At the HSE06 hybrid DFT level, a pair made of a substitutional Au atom and a Cr interstitial defect in diamond cubic silicon (No. 227) (net magnetization 3 μB (q = 0), 4 μB (q = -1)) (remark: such barriers missed their lab check, and real ones can be far lower) shows a Marcus electron-capture barrier, q = 0 of 0.00 eV and a ΔE$_{b}$ for h⁺ capture (Marcus), initial charge state -1 of 2.09 eV.
At the r2SCAN meta-GGA level, Al on Si's site next to Sn on Si's site in α-quartz SiO2 (P3221) (net spin 2 μB at charge +1 and 1 μB at charge 0, in a metastable form at charge 0) (remark: one charge would lose its carrier to a band; depends on the cell's size; from an extrapolated curve; such barriers missed their lab check, and real ones can be far lower) shows a ΔE$_{b}$ for h⁺ capture (Marcus), initial charge state 0 of 0.23 eV.
According to DD-r2SCAN, Mg on Al's site next to interstitial H in wurtzite AlN (P63mc) (net spin 0 μB at charge 0 and 1 μB at charge -1, in a metastable form at charge -1) (remark: one charge is never the lowest (negative U); one vibration describes it poorly; other motions may carry the capture; from an extrapolated curve; such barriers missed their lab check, and real ones can be far lower) has a ΔE$_{b}$ for h⁺ capture (Marcus), initial charge state -1 of 0.60 eV.
According to r2SCAN meta-GGA, a Fe-on-Si substitution in 4H-silicon carbide (No. 186) (at a hexagonal (h) Si lattice site, total spin moment 3 μB in the +1 charge state and 4 μB in the 0 charge state) (remark: the spin is unsure; a lower electronic state was found; the carrier changes its orbital on the way; such barriers missed their lab check, and real ones can be far lower) has a ΔE$_{b}$ for h⁺ capture (Marcus), initial charge state 0 of 0.01 eV.
According to HISS, a Sn-on-P substitution in 3C-gallium(III) phosphide (net magnetization 1 μB (q = 0), 0 μB (q = -1)) (remark: such barriers missed their lab check, and real ones can be far lower) has a Marcus electron-capture barrier, q = 0 of 2.17 eV and a ΔE$_{b}$ for h⁺ capture (Marcus), initial charge state -1 of 0.13 eV.
At the r2SCAN meta-GGA level, a pair made of an Al-on-Zr substitution and a H interstitial defect in ordered Hf$_{0.5}$Zr$_{0.5}$O$_{2}$ (No. 7) (net magnetization 1 μB (q = +1), 0 μB (q = 0)) (remark: the same atoms are lower as another defect; one charge would lose its carrier to a band; from an extrapolated curve; such barriers missed their lab check, and real ones can be far lower) shows a Marcus electron-capture barrier, q = +1 of 2.33 eV.
At the r2SCAN meta-GGA level, a vacancy of O in α-SnO (P4/nmm) (net spin 0 μB at charge +2 and 1 μB at charge +1) (remark: one charge is never the lowest (negative U); the carrier changes its orbital on the way; from an extrapolated curve; such barriers missed their lab check, and real ones can be far lower) shows a Marcus electron-capture barrier, q = +2 of 0.04 eV and a ΔE$_{b}$ for h⁺ capture (Marcus), initial charge state +1 of 0.09 eV.
At the HSE06 hybrid DFT level, an O-on-F substitution in alpha-calcium fluoride (net magnetization 1 μB (q = +2), 0 μB (q = +1)) (remark: from an extrapolated curve; such barriers missed their lab check, and real ones can be far lower) shows a ΔE$_{b}$ for h⁺ capture (Marcus), initial charge state +1 of 0.21 eV.
According to r2SCAN meta-GGA, a pair made of a Ge-on-Ga substitution and a N interstitial in α-gallium(III) nitride (net magnetization 2 μB (q = +2), 1 μB (q = +1)) (remark: the pair isn't bound at some charges; the carrier changes its orbital on the way; such barriers missed their lab check, and real ones can be far lower) has a Marcus electron-capture barrier, q = +2 of 0.30 eV, a classical hole-capture energy barrier from the crossing of the configuration-coordinate curves, initial charge +1 of 0.00 eV and a ΔE$_{b}$ for h⁺ capture (Marcus), initial charge state +1 of 0.00 eV.
At the r2SCAN meta-GGA level, a pair made of a H interstitial defect and an O interstitial in β-gallium(III) oxide (No. 12) (overall spin moment 1 μB when the defect charge is 0, 0 μB when it is -1, metastable arrangement when it is -1) (remark: one charge is never the lowest (negative U); the carrier changes its orbital on the way; the host also self-traps holes; such barriers missed their lab check, and real ones can be far lower) shows a ΔE$_{b}$ for h⁺ capture (Marcus), initial charge state -1 of 0.00 eV.
At the HSE06 hybrid DFT level, a N-on-O substitution in anatase titania (overall spin moment 1 μB when the defect charge is +6, 0 μB when it is +5, metastable arrangement when it is +5) (remark: it has rearranged away from the named sites; one charge is never the lowest (negative U); an unsure charge correction; such barriers missed their lab check, and real ones can be far lower) shows a Marcus electron-capture barrier, q = +6 of 0.00 eV.
At the DD-r2SCAN level, a pair made of an As vacancy defect and a H interstitial defect in ZB gallium(III) arsenide (overall spin moment 0 μB when the defect charge is +2, 1 μB when it is +1, metastable arrangement when it is +1) (remark: one charge is never the lowest (negative U); such barriers missed their lab check, and real ones can be far lower) shows a ΔE$_{b}$ for h⁺ capture (Marcus), initial charge state +1 of 0.03 eV.